Computed values

| Crystal | Space group | Case | Theory | Remark | Work function [eV] |
|---|---|---|---|---|---|
| Ti₂Zn₅Si | Pbam | (100) surface plane, 5.5 Å film | PBEsol | - | 3.8 |
| BaCaZn | - | (110) film, about 11 Å thick, with Eu for the outermost Ba | HISS | - | 2.9 |
| Rh2Pd13 | P-1 | (001) surface, 7.6 Å film | HSE06 | - | 4.6 |
| MnFe₂PtNi₂ | P4mm | (110) surface plane, 7.4 Å film | HISS | not the ground state; doubtful | 4.3 |
| Mg₂Ga | P6₃/mmc | (0001) surface plane, 14.4 Å film | HSE12 | doubtful | 3.8 |
| SnAs | P63/mmc | (10-10) surface, 10.3 Å film | HSE06 | - | 4.9 |
| TiPdNiSn | F-43m | (110) surface, 8.8 Å film | HSE06 | - | 4.4 |
| 1T-Ta2CS2 | P-3m1 | sheet, 3 layers | r²SCAN+D3(BJ) | - | 5.5 |
| MoCo₃Si₅ | P3m1 | (112̄0) surface plane, 5.7 Å film | HSE06 | - | 4.8 |
| Zn4Al | - | (10-11) film, about 10 Å thick ({733} on the underlying cubic axes) | BEEF-vdW | - | 4.3 |
| Y₂Ni₆B | Fm3̄m | (111) surface plane, 13.4 Å film | r²SCAN+rVV10 | - | 3.8 |
| LiO₃ (lithium ozonide) | Imm2 | (100) surface plane, 6.8 Å film | r²SCAN+rVV10 | - | 5.1 |